Computed values

LAK on r2SCAN geometries predicts that an O atom (bonded to 2 In and 1 Ga at 1.85 to 2.12 Å) in amorphous In-Ga-Zn-O (In:Ga:Zn = 1:2:1) (defect-free, quenched sample 5) (remark: such values missed their lab check; a learned potential made the glass) has a ¹⁷O quadrupole coupling constant (C_Q) of -3.20 MHz.

hybrid DFT (HSE06) gives an As vacancy with added H near the Al2O3/Ga-terminated GaAs(001) interface (1.7 Å into the GaAs from interface 1, the upper cation-terminated (001) face of GaAs against Al2O3) (remark: one site in one model; the passivant doesn't stay bonded at the defect; its depth differs with its charge; this method missed its lab check) a 69Ga isotropic hyperfine interaction at the main spin-bearing atom, charge state +1 of 797.4 MHz.

DFT (r2SCAN) gives a Si vacancy near the interface of SiO2 on the (1-100) face of 4H-SiC (1.1 Å into the 4H-SiC from interface 2, at a site bonded to 3 C + 1 O, Fermi level at the VBM of 4H-SiC, against Si) (remark: one site in one model; the defect moves or rebonds away from this site; not checked against measurements) an E_form(q = +2) of 5.44 eV, an E_form(q = +1) of 6.38 eV and an E_form(q = 0) of 7.81 eV.

rev-vdW-DF2//r2SCAN+rVV10 gives the etch step (*Ge)2(*GeCl)SiCl + Cl(g) → (*Ge)(*GeCl)SiCl2 + *Ge• (Cl• breaking the Si-Ge back bond, from the Si side; Ge in place of three of the site's Si neighbours) on Si(100)-(2×1), with one Cl on each dimer atom (1.18 nm² cell) (remark: r2SCAN+rVV10 missed its lab check on barriers; its electronic state is in doubt; semilocal DFT tends to lower or remove radicals' barriers; the saddle covers only part of the step; the saddle may be that of another motion; without the halogen atom's spin-orbit coupling) an E_TS relative to the separated reactants of -1.29 eV.

hybrid DFT (HSE06) gives Be on Ga's site next to interstitial Li in beta-Ga2O3 in C2/m (charge +1, spin 1/2, on the Ga site with 4 O at a mean 1.84 Å, about Cs symmetry, nucleus: Be with 3 O at 1.56 to 1.58 Å and 1 Li at 2.34 Å, part of the defect, 2.74 Å from the atom with the most spin) an A_iso(⁹Be) of 0.40 MHz, a ⁹Be anisotropic hyperfine parameter b (A∥ = a + 2b) of -0.43 MHz, an e²qQ/h (⁹Be) of 2.06 MHz, an EFG asymmetry (V_xx − V_yy)/V_zz of 0.24, a Voronoi spin population of the atom of -0.003 electrons and a p-orbital spin population in the atom's PAW sphere of -0.002 electrons.

hybrid DFT (HSE06) predicts that a defect pair of Y at the Hf position and W at the Hf position (Y_Hf–W_Hf) in monoclinic HfO2 (in its lowest form at each charge) (remark: the supercell may bias an open shell's anisotropy; not checked against measurements) has a lowest principal value of the force dipole tensor at defect charge q = 0 (positive when it dilates the crystal) of 1.8 eV, a second-largest principal component of the elastic dipole tensor for charge state 0 (positive if the defect expands the lattice) of 3.0 eV and an elastic dipole tensor, max. principal value (q = 0, > 0 for expansion) of 3.0 eV.

ωB97M-V//r2SCAN+rVV10 gives the reaction O-H* + O-Zr(C5H5)(NMe2)2* → (O)2Zr(C5H5)(NMe2)* + HNMe2 (later ligand exchange; following O-H* + ZrCp(NMe2)3 → O-Zr(C5H5)(NMe2)2* + HNMe2; the grafted Zr is bonded to one O and one OH of the surface) on hydroxylated hexagonal La2O3(0001), with 10.0 OH per nm² (1.20 nm² cell) (remark: r2SCAN+rVV10 missed its lab check on barriers; may be largely strain; other bonds change too) an E_act, measured from the start of the reaction coordinate of 0.32 eV and a reverse barrier from the adsorbed products of 0.46 eV.

r2SCAN+rVV10 gives a single B adatom on Zn(0001) (remark: not checked against measurements; one such structure, met by chance) an adsorption energy referenced to the free atom, for the incorporated or reconstructed state of -3.341 eV.

DD-RSH-CAM predicts that N at the O position (N_O) in rhombohedral BaTiO3 has a distance between N and its nearest neighbor O in the +5 charge state of 1.21 angstrom, an off-center distance of the N dopant, charge state +5 of 1.04 angstrom, a distance between N and its nearest neighbor O in the +4 charge state of 1.29 angstrom, an off-center distance of the N dopant, charge state +4 of 1.65 angstrom, a distance between N and its nearest neighbor O in the +3 charge state of 1.40 angstrom and an off-center distance of the N dopant, charge state +3 of 1.50 angstrom.

rev-vdW-DF2 predicts that Rh(EtCp)(chd) adsorbed on Rh(211) precovered with 11.2 H per nm² (1.78 nm² cell, chd: 1,3-cyclohexadiene) has an adsorbate net charge from Bader charge analysis of -0.04 e, an adsorption-induced work function change of -1.26 eV and a maximum harmonic vibrational wavenumber of the adsorbate of 3126 cm⁻¹.

PBEsol on HSE06 geometries predicts that interstitial H (charge +1; 8.3 Å into the Si0.5Ge0.5 from the interface; nearest its centre are H at 0.0 Å, Si at 1.6 Å and Ge at 1.7 Å) in a stack of SiO2/Si0.5Ge0.5(001) system with the in-plane lattice parameter fixed to that of Si (remark: atoms' shifts narrowly missed their lab check; one small model of the interface; the alloy is an ordered stand-in) has a change in initial-state Ge 2p binding energy caused by the defect at one atom 4.2 Å from its centre of 0.26 eV.

rev-vdW-DF2 predicts that HI* on Al3Ti(110) (Al-terminated) with 6.4 I per nm² pre-adsorbed (1.4 nm² cell) (remark: the layer has a lower arrangement that the search missed) has an adsorbate net charge from Bader charge analysis of -0.04 e, an adsorption-induced work function change of 0.12 eV and a maximum harmonic vibrational wavenumber of the adsorbate of 1971 cm⁻¹.

harmonic transition-state theory on r2SCAN+rVV10//rev-vdW-DF2 predicts that adsorbed Si3H8 reacting with adsorbed I to give adsorbed SiH3SiH2SiH2 plus adsorbed HI on the Si-terminated (110) surface of Mo3Si precovered with 5.9 I per nm² (1.35 nm² cell) (remark: the same calculation in rev-vdW-DF2 missed its lab check on clean surfaces' barriers; the layer rearranges into a higher form than its reference, and a lower one may exist) has a common logarithm of the rate constant of the back reaction in s⁻¹ per site, at 300 °C and unit coverages of -2.5.

DFT (PBEsol) gives the band of the C-C stretch of CH bonded to two C and Ru (mixed with the bend of CH bonded to two C and Ru; the 2nd highest in wavenumber of 4 such; one mode per cell) at the reacting site after the step C5H5* → C5H4* + H* (earlier: Cp is adsorbed alone) on adsorbate-free Ru(0001) (1.0 nm² cell) (remark: such values missed their lab check in r2SCAN+rVV10; the product may have lower forms) a harmonic frequency of 1061 cm⁻¹.

ωB97M-V//ωB97X-D3(BJ) gives the reactant complex of the gas-phase oxidative addition Co(CO)3 + CH3OH → CoH(CH3O)(CO)3 (doublet) (remark: not checked against measurements) a ΔH(298 K) relative to separated reactants of -34.2 kJ/mol.

RPBE ΔSCF on r2SCAN+rVV10 geometries gives a surface Ni atom (bonded to 6 Si, and to Nb of the adsorbate; 1.3 Å below the adsorbate-free surface's top heavy atom; one of 2 alike) beside reacted NbCl5 (split into Cl3Nb (on Ni and Si), Cl (on Si) and Cl (on Ni and Si)) on clean NiSi(010) slab (Miller indices referred to the Pnma cell with b shortest) (coverage 0.89 per nm²) (remark: its lab check passed, but had no case like this; the thin slab distorts; the surface is metastable, as it has a lower form; its calibration, in a metal, may not carry over; other products may be lower) a Ni 2p3/2 core-level binding energy relative to E_F (calibrated against one experimental peak) of 853.11 eV.

DD-r2SCAN predicts that Rh at the Hf position (Rh_Hf) in HfZrO4 in Pc, #7 (net spin 1 μB at charge -4 and 0 μB at charge -5, in a metastable form at charge -4) (remark: it has rearranged away from the named sites; one charge is never the lowest (negative U); such values missed their lab check) has a Franck–Condon shift d_FC in charge state -4, from the geometry of charge state -5 of 1.20 eV, a Huang–Rhys factor S for relaxation in charge state -4 from the geometry of charge state -5 of 39, an effective vibrational energy ħΩ of the charge -4 state along the -4/-5 configuration coordinate of 26 meV, a Franck–Condon shift d_FC in charge state -5, from the geometry of charge state -4 of 1.34 eV, a Huang–Rhys factor S for relaxation in charge state -5 from the geometry of charge state -4 of 41 and an effective vibrational energy ħΩ of the charge -5 state along the -4/-5 configuration coordinate of 28 meV.

r2SCAN+rVV10 gives the band of the C-H stretch of CH3 bonded to N (the 3rd highest in wavenumber of 3 such; 6 modes per cell) at the reacting site after the step O-H* + Hf(NMe2)4 → O-Hf(NMe2)3* + HNMe2 on hydroxylated MgO(111), bridging OH density 13.1/nm² (0.9 nm² cell) (remark: not checked against measurements; the product may have lower forms) an infrared intensity per cell for polarization perpendicular to the surface of 10 km/mol.

LAK on r2SCAN geometries gives an O atom (bonded to 2 Ga and 1 Zn; 3.35 Å from the defect) at an O vacancy holding one H (charge -1; as H on metal; the missing O was bonded to 1 Ga and 3 Zn; nearest metals Zn at 1.5 Å, Ga at 1.7 Å, Zn at 2.0 Å, Zn at 2.3 Å and Ga at 3.5 Å) in amorphous In-Ga-Zn oxide (In:Ga:Zn = 1:3:6) (remark: such values missed their lab check; a learned potential made the glass; metals trap two of the electrons, and in HSE06 such forms are almost never as stable as charge +1) a ¹⁷O quadrupole coupling constant (C_Q) of 5.29 MHz.

harmonic transition-state theory on r2SCAN+rVV10//rev-vdW-DF2 predicts that the reaction TiF3* → TiF2* + F* on Si/Ti-terminated Ti5Si3(0001) (remark: the same calculation in rev-vdW-DF2 missed its lab check on barriers; run without spin, with rev-vdW-DF2's change with spin added; the program warned about an electronic state) has a log10(k_1/s⁻¹), forward step, T = 200 °C of 5.8, a log10(k_1/s⁻¹), forward step, T = 300 °C of 7.0, a log10(k_1/s⁻¹), forward step, T = 400 °C of 7.9 and a common logarithm of the rate constant of the back reaction in s⁻¹ per site, at 300 °C and unit coverages of 3.4.

HSE06-D3(BJ)//r2SCAN+rVV10 predicts that the reaction O-H* + InMe3 → O-InMe2* + CH4 (first ligand exchange) on chlorinated α-Al2O3(0001) (5.1 nm⁻² terminal Cl, 5.1 nm⁻² bridging OH) (1.37 nm² cell) (remark: not checked against measurements) has an overall reaction energy ΔE (isolated reactants → isolated products) of -1.35 eV.

DFT (r2SCAN) predicts that interstitial Ti (Ti_i) in alpha-quartz GeO2 in P3121, #152 (in the lowest form on its migration path) (remark: a rival form or path lies close; not checked against measurements) has a relaxation volume of the defect with charge +4, electron chemical potential at the VBM of -23.1 Å^3 and a relaxation volume at charge +4, Fermi level at the bottom of the conduction band of 3.6 Å^3.

LAK on r2SCAN geometries predicts that an O atom (bonded to 3 In and 1 Ga; 3.96 Å from the defect) at an O vacancy with one H 2.1 Å away (charge -1; as H on metal; the missing O was bonded to 3 In; the metals nearest to the vacant site are In at 1.8 Å, In at 2.1 Å, In at 2.5 Å, In at 3.7 Å and In at 3.7 Å) in amorphous In-Ga-Zn-O (In:Ga:Zn = 3:1:2) (remark: such values missed their lab check; a learned potential made the glass; the structure isn't a minimum in HSE06; it may ionize in a larger cell; metals trap two of the electrons, and in HSE06 such forms are almost never as stable as charge +1) has a ¹⁷O quadrupole coupling constant (C_Q) of -2.04 MHz.

LAK on r2SCAN geometries gives an O atom (bonded to 2 In and 1 Zn at 1.94 to 2.17 Å) in amorphous In-Zn oxide (In:Zn = 1:5) (defect-free, quenched sample 5) (remark: such values missed their lab check; a learned potential made the glass) a ¹⁷O quadrupole coupling constant (C_Q) of 3.53 MHz.

r2SCAN with HSE06 band edges gives Cr at the Ta position (Cr_Ta) in Aurivillius-phase SrBi2Ta2O9 in Cmc21, #36 (remark: a further charge may be stable; this method missed its lab check) a most positive stable charge state of 1 e and a lowest thermodynamically stable charge state of -2 e.

harmonic transition-state theory on rev-vdW-DF2 gives the reaction SiH3Cl* → SiH3* + Cl* on Si-terminated MnP-type RhSi(011) (axes b < a < c) precovered with 12.6 Si per nm² (1.58 nm² cell) (remark: this method missed its lab check on clean surfaces' barriers; the surface itself rearranges; the search may have missed a lower arrangement of the layer) a common logarithm of the rate constant of the back reaction in s⁻¹ per site, at 300 °C and unit coverages of 0.4.

DFT (r2SCAN) predicts that the O_Ir–S_Ir defect pair, with both O and S off-center, in cubic Ir in Fm-3m, #225 (108-site supercell, 5.41 Å apart, on lattice sites 4.72 Å apart, sharing no host neighbours, O beside 3 Ir, S beside 4 Ir) has a relaxation volume change ΔV_rel on pairing of 0.3 Å^3, a largest displacement among the host lattice atoms of 0.14 angstrom, a Bader charge on O of -0.80 e, a minimum O-Ir distance of 2.00 angstrom, a displacement of O from the ideal lattice site of 1.13 angstrom and a Bader charge on S of -0.18 e.

r2SCAN+rVV10 predicts that the band of the bend of OH bonded to Ga and In (the 2nd highest in wavenumber of 4 such; one mode per cell) at the reacting site before the step O-H* + O-WF5* → (O)2WF4* + HF (earlier: WF6 binds at O-H and loses F as HF) on amorphous InGaZnO4 with 6.9 OH/nm² (1.2 nm² cell) (remark: not checked against measurements; one small patch, and a learned potential made the glass) has an infrared intensity per cell for polarization perpendicular to the surface of 1.8 km/mol.

r2SCAN ΔSCF on r2SCAN+rVV10 geometries predicts that a surface C atom (bonded to 3 Si, and to Ga of the adsorbate; level with the adsorbate-free surface's top heavy atom) beside reacted GaMe3 (split into C2H6Ga (on C) and CH3 (on Si)) on bare 4H-SiC(11-20) (coverage 0.93 per nm²) (remark: its lab check passed, but had no case like this; other products may be lower) has a binding energy E_b of the carbon 1s level with respect to the vacuum level of the surface without adsorbates (calibrated to one measured line) of 288.12 eV, a C 1s core-level shift with respect to the substrate line of 0.31 eV, a C 1s XPS shift due to initial-state effects, measured from the substrate's own peak of 0.34 eV and a ΔBE_final(C 1s) vs. substrate peak of -0.03 eV.

DFT (PBEsol) predicts that lateral Mo diffusion within the coincidence-lattice interface of Rh(111) on Ti-terminated TiN(111) (matched at 16:13 surface cells, rotated by 13.9°, TiN strained by -0.4% and -0.4%) (remark: the same calculation in r2SCAN missed its lab check; an idealized interface; metastable, as the host can rebuild around the defect) has a segregation energy referenced to the solute's lowest-energy site in bulk Rh (negative values favor segregation) of 0.16 eV.

r2SCAN-D4/SMD//B3LYP-D4 gives the aqueous-phase Si-C oxidation of Si(OH)2F-CH2SiH3 (cluster model of either SiC or SiCO) by H2O2 with F⁻ ion (3 further explicit waters, etchant at 1 mol/L, its parts already together, multistep oxidation) (remark: this method missed its lab check) a ΔG‡(25 °C, largest rise from reactants or any earlier minimum) of 83.5 kJ/mol and a base-10 logarithm of the per-bond Eyring rate in s⁻¹ at 25 °C and a pre-associated etchant concentration of 1 mol L⁻¹ of -1.8.

rev-vdW-DF2//r2SCAN+rVV10 predicts that the etch step (*N)2ZrF2 + HF(g) → (*N)ZrF3 + *NH (HF breaking the Zr-N back bond; once the site has reacted with 1 HF; Zr in place of the reacting Si atom; the site also has a dative bond to *NH; the site also has a dative bond to *NH2) on β-Si3N4(0001) with NH2 and NH coverages of 6.0 and 6.0 nm⁻² (1.50 nm² cell) (remark: r2SCAN+rVV10 missed its lab check on barriers; a higher saddle may lie on the way; the saddle covers only a later part of the step; the saddle may be that of another motion) has an activation energy barrier with the start of the path taken as zero of 0.36 eV, an E_TS (relative to separated reactants) of -0.52 eV and a largest energy rise from any state to a later one on the reaction profile (overall barrier) of 0.36 eV.